Q: What does r2SCAN ΔSCF give for a vacancy of Si next to interstitial H in α-quartz SiO2 [P3221] (charge -3, atom: O with 1 H at 1.06 Å and 1 Si at 1.58 Å, 1.1 Å from the defect) (remark: such values missed their lab check; an unsure alignment)?
A: The O 1s core-level shift relative to the perfect crystal is -3.69 eV and the initial-state term of ΔEB(O 1s) (defective minus perfect crystal) is -3.59 eV.

Task: estimate the LAK ΔSCF on r2SCAN geometries result for an O atom (neighbours Ga at 1.81 Å (which has 3 O), Ga at 1.91 Å (4 O), In at 2.22 Å (5 O); 3.14 Å from the defect) at an O vacancy (charge +2; the missing O was bonded to 1 In and 1 Ga; nearest metals In at 2.4 Å, Ga at 2.5 Å, In at 3.0 Å, Ga at 3.3 Å and Zn at 3.3 Å) in low-density amorphous InGaZnO4 (4.75 g/cm³) (remark: not checked against measurements; a learned potential made the glass; includes a lasting rearrangement of the glass; without the cell's charged background, about 0.2 eV higher per unit of positive charge).
Answer: ΔBE(O 1s) relative to the O mean in the defect-free film 1.14 eV

Task: estimate the r2SCAN ΔSCF result for an O atom (neighbours Ga at 1.87 Å (which has 4 O), Ga at 1.90 Å (4 O), In at 2.23 Å (5 O), In at 2.62 Å (5 O); 2.4 Å from the defect) at an O vacancy holding one H (charge +1; as H on metal; the missing O was bonded to 3 In; nearest metals In at 2.0 Å, In at 2.2 Å, In at 2.2 Å, Ga at 3.0 Å and Zn at 3.1 Å) in a-InGaZnO (In:Ga:Zn = 4:2:3) (remark: not checked against measurements; a learned potential made the glass; without the cell's charged background, about 0.2 eV higher per unit of positive charge).
Answer: ΔBE(O 1s) relative to the O mean in the defect-free film 0.54 eV

Q: What does r2SCAN ΔSCF give for an O atom (neighbours In at 2.18 Å (which has 5 O), In at 2.19 Å (5 O), In at 2.21 Å (5 O), In at 2.24 Å (6 O); 2.32 Å from the defect) at interstitial H (charge -1; as H on metal; nearest metals In at 1.7 Å, In at 2.0 Å, In at 3.0 Å, In at 3.1 Å and In at 3.1 Å) in amorphous In2O3 (a-In2O3) (remark: not checked against measurements; a learned potential made the glass; usually not the lowest form at this charge; includes a lasting rearrangement of the glass; without the cell's charged background, about 0.2 eV higher per unit of positive charge)?
A: The ΔBE(O 1s) relative to the O mean in the defect-free film is -0.19 eV.